DFT results

HSE06 gives the Y–Zn complex (Y_Al–Zn_Al) in corundum (alumina) (charge +1, spin 1, about C1 symmetry, nucleus: Y with 8 O at 2.07 to 3.03 Å, part of the defect, 3.09 Å from the atom with the most spin) (remark: the isotropic part lacks core polarization) a smallest-magnitude principal value of the ⁸⁹Y hyperfine tensor of -3.96 MHz, an yttrium-89 principal hyperfine coupling of intermediate magnitude of -4.02 MHz and a largest-magnitude principal component of A(⁸⁹Y) of -8.73 MHz.

HSE06 ΔSCF on r2SCAN geometries gives a Ga atom (neighbours O at 1.86, 1.88, 1.94 and 2.10 Å; H at 1.63 Å; nearest metal Zn at 3.12 Å; 1.63 Å from the defect) at an O vacancy holding one H (charge +1; as H on metal; the missing O was bonded to 1 In, 2 Ga and 1 Zn; nearest metals Ga at 1.8 Å, In at 2.0 Å, Ga at 2.6 Å, Zn at 3.1 Å and Ga at 3.2 Å) in amorphous In-Ga-Zn-O (In:Ga:Zn = 3:2:1) (remark: not checked against measurements; a learned potential made the glass; without the cell's charged background, about 0.2 eV higher per unit of positive charge) a Ga 2p XPS binding energy shift vs. the mean over Ga atoms in the defect-free film of 0.00 eV.